DFT results

Task: estimate the r2SCAN+SOC result for Ca8PtIn2(001) surface [C2/m, no. 12] (thickness t = 6.7 Å).
Answer: density of states within about 0.2 eV of the Fermi level 1.010 states/eV per atom

Task: estimate the vdW-DF3-opt2 result for the (110) surface of Ag4CuZn5 [P4/mmm] (8.4 Å film) (remark: doubtful).
Answer: density of states within about 0.2 eV of the Fermi level 0.221 states/eV per atom

Task: estimate the DFT (r2SCAN) result for Ti4TaFe5(110) surface [P4/mmm, no. 123] (thickness t = 4.2 Å) (remark: doubtful).
Answer: density of states within about 0.2 eV of the Fermi level 0.968 states/eV per atom, spin polarisation near the Fermi level -33.97 % and largest spin moment on one atom 2.467 μB

Q: What does SCAN+rVV10 give for Sr5MgIn4 [P4/mmm]?
A: The density of states within about 0.2 eV of the Fermi level is 0.538 states/eV per atom.